Simulation summary

Mg2RhAu3 [Pm] was studied in DFT-r2SCAN, where its elastic modulus c11 equals 155 GPa, its elastic modulus c12 equals 80.0 GPa, its elastic modulus c13 equals 114 GPa, its elastic modulus c22 equals 201 GPa, its elastic modulus c23 equals 94.1 GPa and its elastic modulus c33 equals 169 GPa. RuP3O9 [C2/c, monoclinic] was studied in DFT-r2SCAN, where its ruthenium electric field gradient (V_zz) equals -20.8 ×10²¹ V/m², its η of the EFG at Ru equals 0.11, its Ru quadrupolar coupling constant C_Q (absolute value) equals 231 MHz and its frequency of the uppermost Ru NQR line equals 69.3 MHz.